crystal, space group, system, theory, remark, result
hexagonal CrGeNb, "P6̄2m, No. 189", "uniaxial [0001] strain of +4.5%, laterally clamped", PET-MAD-S 1.6 (machine-learned potential), -, energy difference ΔE with respect to the unstrained lattice 23.85 meV per atom; axial stress under uniaxial loading (tensile positive) 10.99 GPa
Cs2LiInCl6, P4/mmm, +2.4% uniaxial strain along [110], PBEsol, -, energy difference ΔE with respect to the unstrained lattice 1.828 meV per atom; axial stress under uniaxial loading (tensile positive) 0.905 GPa
rutile O₂Sn, "P4₂/mnm, No. 136", "(001) biaxial strain, ε_∥ = +2%, ε_⊥ = 0", PBE+D3(BJ), -, energy difference ΔE with respect to the unstrained lattice 9.826 meV per atom; average of the two in-plane principal stresses (tension taken as positive) 5.909 GPa
CuNi4GaSe8, F-43m, +0.75% biaxial strain in the (110) plane, MACE-MPA-0 (machine-learned potential), -, energy difference ΔE with respect to the unstrained lattice 0.779 meV per atom; average of the two in-plane principal stresses (tension taken as positive) 0.867 GPa
HfZr2TiO8, C222, "-3% uniaxial strain along [100], other dimensions held", r2SCAN, -, energy difference ΔE with respect to the unstrained lattice 11.50 meV per atom; axial stress under uniaxial loading (tensile positive) -8.851 GPa
monoclinic La₂O₆S, "C2/c, No. 15", +1.6% (010) biaxial strain, PBE, -, energy difference ΔE with respect to the unstrained lattice 2.940 meV per atom; average of the two in-plane principal stresses (tension taken as positive) 2.299 GPa
FeCo2Pt, Cm, +0.75% uniaxial strain along [001], EAM (force field), -, energy difference ΔE with respect to the unstrained lattice 0.449 meV per atom; axial stress under uniaxial loading (tensile positive) 1.650 GPa
trigonal AuCuSn₂, "P3̄m1, No. 164", +3% uniaxial deformation along [0001], optB88-vdW, doubtful, energy difference ΔE with respect to the unstrained lattice 5.342 meV per atom